Computed values

r2SCAN shifted to the HSE06 gap gives BaSr5O6 in C2/m a long-wavelength refractive index of 1.85, an optical permittivity ε_opt of 3.40, an optical constant n at 589 nm of 1.88, a zero-frequency electronic birefringence Δn(0) of 0.001, a birefringence Δn at 589 nm of 0.001 and a Vd of 35. r2SCAN+rVV10 shifted to the HSE06 gap predicts that monoclinic Sb2AsP in Cm, no. 8 has a long-wavelength refractive index of 4.46, an optical permittivity ε_opt of 19.9, an optical constant n at 589 nm of 5.06, a zero-frequency electronic birefringence Δn(0) of 0.433, a birefringence Δn at 589 nm of 1.598 and a lowest photon energy with direct absorption coefficient α_dir ≥ 1 μm⁻¹ of 0.61 eV. r2SCAN+U shifted to the HSE06 gap gives BaFe2O(BO3)2 in R32 a long-wavelength refractive index of 1.68, an optical permittivity ε_opt of 2.82, an optical constant n at 589 nm of 1.71, a zero-frequency electronic birefringence Δn(0) of 0.064, a birefringence Δn at 589 nm of 0.077 and a Vd of 27. r2SCAN+rVV10 shifted to the HSE06 gap gives triclinic C5H4Br13Cu5N in P-1, no. 2 a long-wavelength refractive index of 2.20, an optical permittivity ε_opt of 4.86, an optical constant n at 589 nm of 2.76, a zero-frequency electronic birefringence Δn(0) of 0.715, a birefringence Δn at 589 nm of 1.748 and a lowest photon energy with direct absorption coefficient α_dir ≥ 1 μm⁻¹ of 1.90 eV. r2SCAN shifted to the HSE06 gap predicts that trigonal Cs3SrCd2F9 in P-3m1, no. 164 has a long-wavelength refractive index of 1.53, an optical permittivity ε_opt of 2.35, an optical constant n at 589 nm of 1.54, a zero-frequency electronic birefringence Δn(0) of 0.000, a birefringence Δn at 589 nm of 0.000 and a Vd of 78. r2SCAN shifted to the HSE06 gap predicts that orthorhombic Na4(AsO4)(OH) in Pnma, no. 62 has a long-wavelength refractive index of 1.56, an optical permittivity ε_opt of 2.43, an optical constant n at 589 nm of 1.58, a zero-frequency electronic birefringence Δn(0) of 0.009, a birefringence Δn at 589 nm of 0.008 and a Vd of 51. r2SCAN+rVV10 shifted to the HSE06 gap gives Cl3F in Cmc21 a long-wavelength refractive index of 1.88, an optical permittivity ε_opt of 3.55, an optical constant n at 589 nm of 1.95, a zero-frequency electronic birefringence Δn(0) of 0.566, a birefringence Δn at 589 nm of 0.643 and a Vd of 18. r2SCAN shifted to the HSE06 gap predicts that Na3BiPu2S6 in C2/m has a long-wavelength refractive index of 2.28, an optical permittivity ε_opt of 5.20, an optical constant n at 589 nm of 2.38, a zero-frequency electronic birefringence Δn(0) of 0.193, a birefringence Δn at 589 nm of 0.241 and a Vd of 16. r2SCAN+rVV10 shifted to the HSE06 gap predicts that triclinic Ge2S3Br2 in P-1, no. 2 has a long-wavelength refractive index of 2.11, an optical permittivity ε_opt of 4.45, an optical constant n at 589 nm of 2.18, a zero-frequency electronic birefringence Δn(0) of 0.013, a birefringence Δn at 589 nm of 0.015 and a Vd of 20. r2SCAN shifted to the HSE06 gap gives rhombohedral CaB9N in R-3m, no. 166 a long-wavelength refractive index of 2.73, an optical permittivity ε_opt of 7.47, an optical constant n at 589 nm of 2.89, a zero-frequency electronic birefringence Δn(0) of 0.147, a birefringence Δn at 589 nm of 0.255 and a lowest photon energy with direct absorption coefficient α_dir ≥ 1 μm⁻¹ of 2.04 eV. r2SCAN shifted to the HSE06 gap predicts that rhombohedral Ca3IrO6 in R-3, no. 148 has a long-wavelength refractive index of 2.21, an optical permittivity ε_opt of 4.87, an optical constant n at 589 nm of 2.51, a zero-frequency electronic birefringence Δn(0) of 0.067, a birefringence Δn at 589 nm of 0.155 and a lowest photon energy with direct absorption coefficient α_dir ≥ 1 μm⁻¹ of 2.31 eV. r2SCAN shifted to the HSE06 gap predicts that monoclinic Rb3NpGe2O8 in C2/m, no. 12 has a long-wavelength refractive index of 1.76, an optical permittivity ε_opt of 3.11, an optical constant n at 589 nm of 1.80, a zero-frequency electronic birefringence Δn(0) of 0.053, a birefringence Δn at 589 nm of 0.063 and a Vd of 28. r2SCAN shifted to the HSE06 gap gives Pb2NbO2(SeO3)2Cl in P21 a long-wavelength refractive index of 2.05, an optical permittivity ε_opt of 4.22, an optical constant n at 589 nm of 2.11, a zero-frequency electronic birefringence Δn(0) of 0.131, a birefringence Δn at 589 nm of 0.144 and a Vd of 26. r2SCAN+rVV10 shifted to the HSE06 gap predicts that triclinic TlHg2PdBr8 in P-1, no. 2 has a long-wavelength refractive index of 2.85, an optical permittivity ε_opt of 8.14, an optical constant n at 589 nm of 3.00, a zero-frequency electronic birefringence Δn(0) of 1.395, a birefringence Δn at 589 nm of 1.693 and a lowest photon energy with direct absorption coefficient α_dir ≥ 1 μm⁻¹ of 0.73 eV. r2SCAN shifted to the HSE06 gap gives tetragonal Sr2CuWO6 (strontium copper tungstate) in I4/m, no. 87 a long-wavelength refractive index of 2.10, an optical permittivity ε_opt of 4.39, an optical constant n at 589 nm of 2.15, a zero-frequency electronic birefringence Δn(0) of 0.159, a birefringence Δn at 589 nm of 0.197 and a Vd of 25. r2SCAN shifted to the HSE06 gap + spin-orbit coupling gives monoclinic Tl5BiSe4 in C2/m, no. 12 a long-wavelength refractive index of 4.06, an optical permittivity ε_opt of 16.5, an optical constant n at 589 nm of 4.44, a zero-frequency electronic birefringence Δn(0) of 0.081, a birefringence Δn at 589 nm of 0.422 and a lowest photon energy with direct absorption coefficient α_dir ≥ 1 μm⁻¹ of 0.83 eV.